Simulation summary

Formula	Symmetry	Case	Functional	Remark	Result
YScInN3	P-3m1	P-3m1 order with 0% unlike pairs	LAK	doubtful: it includes the strain energy of another functional's geometry	ΔHf -1.28 eV/atom
SnHfSi2O8	Imm2	+1.6% biaxial strain in the (001) plane	DFT-r2SCAN	-	calculated min. direct gap 3.641 eV
HfTaTiO6	Imm2	-	DFT-r2SCAN	-	unit-cell parameter a 3.519 angstrom; unit cell dimension b 4.960 angstrom; lattice parameter c 10.47 angstrom; mass density 9.147 g cm⁻³; average nearest-neighbor distance 2.109 angstrom
GaAlN2	P3m1	+2% uniaxial strain along [11-20], other dimensions held	GW (G0W0@PBEsol)	-	calculated min. direct gap 4.108 eV
Hf1 N3 Nb2	C2/m, no. 12	-	DFT-r2SCAN	-	mass density 10.10 g cm⁻³; average nearest-neighbor distance 2.185 angstrom; unit-cell parameter a 13.73 angstrom; unit cell dimension b 3.125 angstrom; lattice parameter c 6.311 angstrom; conventional-cell β 99.29 degrees
Ge2 Si1	I4̄m2, no. 119	+1% (001) biaxial strain	DFT-PBEsol	without LO-TO splitting	top zone-centre optical mode 395 cm^-1
ScNaF4	R-3m	+2.4% uniaxial strain along [0001]	DFT-PBE	-	average transverse strain -0.425 %
La1 Lu1 O8 Ta2	C2, no. 5	+2% (001) biaxial strain	HSE06@PBE	-	calculated energy gap 6.02 eV
Cd3 Mg1 O8 Zn4	Pm, no. 6	uniaxial ε_[001] = +2.25%, ε⊥ = 0	DFT-PBEsol	doubtful: the gap is so narrow that the bands may be inverted	hole eff. mass (directional harmonic avg.) 0.251 m_e
Ga1 Mg1 Zn1	I4̄m2, no. 119	-	DFT-PBEsol	-	mass density 4.257 g cm⁻³; average nearest-neighbor distance 2.624 angstrom; unit-cell parameter a 4.942 angstrom; lattice parameter c 5.093 angstrom; average nearest-neighbor distance at the 6-coordinate Zn site 2.702 angstrom
B2 N1 P1	Cmm2, no. 35	-	vdW-DF2	-	calculated min. direct gap 1.301 eV
Mg2CrMoO8	Amm2	-2.25% uniaxial strain along [100]	DFT-PBEsol	-	largest O–ligand distance in the first coordination shell 1.794 angstrom; average transverse strain 0.408 %